Relaxed structures from a DFT study of these cases:
- solid Mg(C6H8B)2 (C6H8B has SMILES CB1C=C[CH-]C=C1); molecular crystal
- gaseous Mg(C6H8B)2 (C6H8B has SMILES CB1C=C[CH-]C=C1)

They can include metastable forms, forms that only their symmetry keeps from distorting, and reference structures, such as a clean host or a free molecule. Many lattices were held, and may come from another functional.

The crystal (Mg(C6H8B)2), relaxed in rev-vdW-DF2 with the lattice free:
{"group": "P2_1/c", "cell": {"a": 6.561, "b": 8.19, "c": 11.521, "beta": 102.31}, "sites": [["B", "4e", 0.1996, 0.7431, 0.9777], ["C", "4e", 0.0308, 0.2154, 0.0288], ["C", "4e", 0.0577, 0.552, 0.802], ["C", "4e", 0.1486, 0.1038, 0.7015], ["C", "4e", 0.1907, 0.2186, 0.618], ["C", "4e", 0.228, 0.6119, 0.8878], ["C", "4e", 0.3848, 0.6858, 0.5767], ["H", "4e", 0.0808, 0.1311, 0.9662], ["H", "4e", 0.0819, 0.0406, 0.2376], ["H", "4e", 0.2768, 0.0525, 0.7677], ["H", "4e", 0.3538, 0.2472, 0.1226], ["H", "4e", 0.3576, 0.7059, 0.6671], ["H", "4e", 0.3808, 0.559, 0.8851], ["H", "4e", 0.399, 0.552, 0.5679], ["H", "4e", 0.462, 0.2394, 0.926], ["Mg", "2c", 0, 0, 0.5]]}

A free molecule (2 B, 12 C, 16 H and 1 Mg atoms), relaxed in rev-vdW-DF2:
31
pbc="F F F"
H 1.914 -3.18 1.227
H 2.516 -2.596 2.779
H 0.783 -2.845 2.564
H -1.914 3.18 -1.227
H -2.516 2.596 -2.779
H -0.783 2.845 -2.564
H 2.925 -1.037 -0.299
H 0.039 -0.183 3.112
H -0.039 0.183 -3.112
H -2.925 1.037 0.299
H 2.782 1.341 -0.849
H 0.054 2.148 2.375
H -0.054 -2.148 -2.375
H -2.782 -1.341 0.849
H 1.393 2.912 0.449
H -1.393 -2.912 -0.449
B 1.587 -0.971 1.586
B -1.587 0.971 -1.586
C 1.69 -2.484 2.052
C -1.69 2.484 -2.052
C 2.303 -0.411 0.353
C 0.687 0.068 2.263
C -0.687 -0.068 -2.263
C -2.303 0.411 -0.353
C 2.237 0.957 0.02
C 0.683 1.417 1.855
C -0.683 -1.417 -1.855
C -2.237 -0.957 -0.02
C 1.442 1.865 0.753
C -1.442 -1.865 -0.753
Mg 0 0 0

A free molecule (2 B, 12 C, 16 H and 1 Mg atoms), relaxed in rev-vdW-DF2:
31
pbc="F F F"
H -3.551 1.237 -0.871
H -3.188 2.761 -1.68
H -2.764 1.242 -2.471
H 3.051 -1.226 2.115
H 2.437 -2.803 2.611
H 1.655 -1.344 3.218
H -2.011 1.762 1.43
H -0.002 1.769 -2.651
H -0.894 -1.926 2.165
H 2.668 -1.619 -0.649
H 0.22 2.036 2.391
H 2.12 2.042 -1.466
H -2.291 -2.152 0.172
H 1.075 -1.862 -2.488
H 2.246 2.183 0.993
H -1.347 -2.132 -2.106
B -1.374 1.844 -0.791
B 1.144 -1.857 1.075
C -2.794 1.746 -1.49
C 2.123 -1.784 2.321
C -1.173 1.846 0.728
C -0.048 1.85 -1.558
C -0.381 -1.934 1.196
C 1.613 -1.762 -0.38
C 0.104 2.006 1.302
C 1.186 2.008 -0.894
C -1.204 -2.068 0.059
C 0.712 -1.901 -1.455
C 1.271 2.087 0.513
C -0.676 -2.053 -1.249
Mg 0.073 0.004 -0.091
